First-principles data

wurtzite aluminum arsenide(10-13) (#186) by r²SCAN => surface formation energy 0.97 J/m2